TlMnSbS₃ (space group P2₁/m, #11) by r2SCAN+rVV10 -> net magnetic moment 0.00 μB/atom
Sc₆Rh₂Zn (space group Immm, #71) by r2SCAN -> net magnetic moment 0.00 μB/atom
MnV(PO₄)₂F₂ (space group P-1, #2) by r2SCAN+U -> net magnetic moment 0.00 μB/atom
La4Cu3Ag (space group Pmm2) by r2SCAN -> net magnetic moment 0.08 μB/atom
Rb₂TcI₅Br (space group I4mm, #107) by r2SCAN+rVV10 -> net magnetic moment 0.00 μB/atom
Y₂CrTcSi₂C (space group Cm, #8) by r2SCAN -> net magnetic moment 0.00 μB/atom
technetium trichloride (space group R-3m, #166) by r2SCAN+rVV10 -> net magnetic moment 0.00 μB/atom
SrMnPoO6 (space group P312) by r2SCAN -> net magnetic moment 0.00 μB/atom
Ce₂Pd₃Si₃ (space group Pmmn, #59) by r2SCAN -> net magnetic moment 0.00 μB/atom
CeCrF₅ (space group C2/c, #15) by r2SCAN+U -> net magnetic moment 0.71 μB/atom
La₂ScIn (space group P2₁/m, #11) by r2SCAN -> net magnetic moment 0.00 μB/atom
MnIn₄ (space group Im-3m, #229) by r2SCAN -> net magnetic moment 0.00 μB/atom
KFe₂PdBr₈ (space group Cm, #8) by r2SCAN+U+rVV10 -> net magnetic moment 0.58 μB/atom
Zr2CoZn16 (space group R3m) by r2SCAN -> net magnetic moment 0.08 μB/atom
CuMgV₂O₇ (space group P2/c, #13) by r2SCAN+U -> net magnetic moment 0.00 μB/atom
CuMn₃Cr₈Se₁₆ (space group R3m, #160) by r2SCAN -> net magnetic moment 1.36 μB/atom
CrIrTe (space group Amm2) by r2SCAN+rVV10 -> net magnetic moment 0.10 μB/atom
MnTeSe₄ (space group P2/m, #10) by r2SCAN+rVV10 -> net magnetic moment 0.50 μB/atom
Eu3Rh2B2N3 (space group I4/mmm) by r2SCAN -> net magnetic moment 1.93 μB/atom
Sr2CrAmO6 (space group P21/c) by r2SCAN+U -> net magnetic moment 0.70 μB/atom
Mn5Pd4Au (space group P4/mmm) by r2SCAN -> net magnetic moment 0.00 μB/atom
Ti₃Ta₂Rh (space group Cmmm, #65) by r2SCAN -> net magnetic moment 0.00 μB/atom
Ba₂Cu₂IrO₆ (space group R-3m, #166) by r2SCAN -> net magnetic moment 0.00 μB/atom
Ta₂VB₆ (space group P6/mmm, #191) by r2SCAN -> net magnetic moment 0.00 μB/atom